reaction [Bi(C$_2$H$_7$O$_7$P$_2$)(H$_2$O)$_7$]²⁺ ⇌ [Bi(C$_2$H$_6$O$_7$P$_2$)(H$_2$O)$_6$]⁺ + H$_2$O + H⁺ in aqueous solution, ligand, in any protonation state: 1-hydroxyethane-1,1-diphosphonate
functional: PBE0-D3(BJ)/SMD//B3LYP-D4 with no outer waters and a literature proton hydration energy
remark: the same calculation in ωB97M-V/SMD missed its lab check; the method's mean absolute error on like measurements is 4.1 log units
pKa value at 25 °C: -2.4

deprotonation of aqueous [Ru(C$_3$H$_4$N$_2$)$_2$(H$_2$O)$_4$]³⁺ to give [Ru(C$_3$H$_4$N$_2$)$_2$(OH)(H$_2$O)$_3$]²⁺ and H⁺, ligand, in any protonation state: pyrazole
functional: PBE0-D3(BJ)/SMD//B3LYP-D4 with 12 explicit outer waters
remark: the same calculation in ωB97M-V/SMD missed its lab check; the method's mean absolute error on like measurements is 2.2 log units
pKa value at 25 °C: -0.5

dissociation of aqueous [Cd(C$_3$H$_2$O$_4$)(H$_2$O)$_6$] into [Cd(C$_3$H$_2$O$_4$)(OH)(H$_2$O)$_4$]⁻, H⁺ and H$_2$O, ligand, in any protonation state: malonate
functional: r2SCAN-D4/SMD//B3LYP-D4 with 12 explicit outer waters
remark: the same calculation in ωB97M-V/SMD missed its lab check; the method's mean absolute error on like measurements is 2.6 log units
pKa value at 25 °C: 6.2

the aqueous equilibrium [Sr(C3H2O4)(H2O)7] ⇌ [Sr(C3H2O4)(OH)(H2O)5]⁻ + H2O + H⁺, ligand, in any protonation state: malonate
functional: r2SCAN-D4/SMD//B3LYP-D4 with no outer waters and a literature proton hydration energy
remark: the same calculation in ωB97M-V/SMD missed its lab check; the method's mean absolute error on like measurements is 4.0 log units
pKa value at 25 °C: 18.2

deprotonation of aqueous [Au(C$_6$H$_5$N$_3$)(H$_2$O)$_3$]³⁺ to give [Au(C$_6$H$_5$N$_3$)(OH)(H$_2$O)$_2$]²⁺ and H⁺, ligand, in any protonation state: benzotriazole
functional: ωB97M-V/SMD//B3LYP-D4 with 12 explicit outer waters plus a DLPNO-CCSD(T) correction found without them
remark: the same calculation in ωB97M-V/SMD missed its lab check; the method's mean absolute error on like measurements is 1.9 log units
pKa value at 25 °C: -6.7

the aqueous equilibrium [Au(C2H3O2)(H2O)3]²⁺ ⇌ [Au(C2H3O2)(OH)(H2O)2]⁺ + H⁺, ligand, in any protonation state: acetate
functional: PBE0-D3(BJ)/SMD//B3LYP-D4 with 12 explicit outer waters
remark: the same calculation in ωB97M-V/SMD missed its lab check; the method's mean absolute error on like measurements is 2.2 log units
pKa value at 25 °C: -4.8

aqueous speciation reaction [MoO$_2$(C$_6$H$_5$O$_2$)$_2$] + H$_2$O = [MoO$_2$(C$_6$H$_4$O$_2$)(C$_6$H$_5$O$_2$)(H$_2$O)]^- + H^+, ligand, in any protonation state: catecholate
functional: r2SCAN-D4/SMD//B3LYP-D4 with no outer waters and a literature proton hydration energy
remark: the same calculation in ωB97M-V/SMD missed its lab check; the method's mean absolute error on like measurements is 4.0 log units
pKa value at 25 °C: -2.2

loss of H⁺ and H$_2$O from aqueous [As(HPO$_4$)(OH)$_4$]⁻ to give [AsO$_2$(HPO$_4$)(OH)]²⁻, ligand, in any protonation state: phosphate
functional: PBE0-D3(BJ)/SMD//B3LYP-D4 with 12 explicit outer waters
remark: the same calculation in ωB97M-V/SMD missed its lab check; the method's mean absolute error on like measurements is 2.2 log units
pKa value at 25 °C: -3.0

deprotonation of aqueous [Ce(C$_4$H$_5$O$_6$)(H$_2$O)$_6$]³⁺ to give [Ce(C$_4$H$_4$O$_6$)(H$_2$O)$_6$]²⁺ and H⁺, ligand, in any protonation state: L-tartrate
functional: PBE0-D3(BJ)/SMD//B3LYP-D4 with 12 explicit outer waters
remark: the same calculation in ωB97M-V/SMD missed its lab check; the method's mean absolute error on like measurements is 2.2 log units
pKa value at 25 °C: -4.6